Computed values

formula; symmetry; case; theory; remark; result; observed
Sc3InGa2N6; P3m1; -; HSE06; -; calculated band gap E_g 1.64 eV; -
CdF₆Pb; R3̄, #148; +3% biaxial strain in the (0001) plane, other dimensions held; r2SCAN; -; calculated minimum direct band gap 3.021 eV; -
F₃W; C2/m, #12; -; optB88-vdW; -; calculated minimum direct band gap 0.550 eV; -
GaAl3P3Sb; Pmm2; -; PBEsol; -; calculated band gap E_g 0.67 eV; -
Al₂Mg₂S₃Te₂; P3̄m1, #164; at 4.5 GPa; LDA; -; atomic volume 21.4 A^3/atom; -
AgS; C2/m; -; PBEsol; -; "density of electronic states g(E) within roughly 0.4 eV on either side of the Fermi level 0.377 states/eV per atom; highest Gamma-point phonon wavenumber of the calculated cell 308.4 cm^-1"; -
AlGa3P3As; R3m; -; PBEsol; -; atomic volume 20.8 A^3/atom; -
Cu2TlAlSeS3; P1; -; PBEsol; -; "S-wave velocity of the polycrystalline material 2.220 km s⁻¹; Θ_D (elastic) 270.7 K"; -
Ba2GeSe4; P21/m; -; PET-OMAD-S (machine-learned potential); -; ΔE_f -1.35 eV per atom; -
YN; P63/mmc; -; r2SCAN; -; ΔE_f -1.87 eV per atom; YN (fcc, Fm-3m): formation enthalpy = -71.5 kcal/mol (298 K)
LaRh2Pt3; Cmmm; -; MACE-MPA-0 (machine-learned potential); -; lowest ω_opt(Γ) (< 0 if imaginary) 55.62 cm^-1; -
AgBaCuO₂; C2/c, #15; -; B3PW91; doubtful: it includes the strain energy of another functional's geometry; enthalpy of mixing ΔH_mix from the I41/amd end members BaCu₂O₂ and BaAg₂O₂ -8.579 meV atom⁻¹; -